First-principles data

r2SCAN gives an O atom (bonded to 2 In and 2 Zn; 2.57 Å from the defect) at interstitial H (charge -1; as H on metal; nearest metals Zn at 1.7 Å, In at 1.8 Å, Ga at 2.5 Å, Zn at 3.3 Å and Zn at 3.3 Å) in amorphous InGaZnO4 (cooled at 270 K/ps) (remark: not checked against measurements; a learned potential made the glass; usually not the lowest form at this charge; without the cell's charged background, about 0.2 eV higher per unit of positive charge; with the core hole its sign may differ) an initial-state contribution to the O 1s binding energy shift from the average over O atoms in the defect-free film of -0.09 eV and an initial-state O 1s core-level shift (CLS) from the same atom's binding energy in the pristine structure of -0.10 eV.